DFT results

Formula; Space group; Case; Method; Theoretical band gap [eV]
TiMo3; Cmmm; (100) surface, 9.4 Å film; HSE06 hybrid DFT; 0.0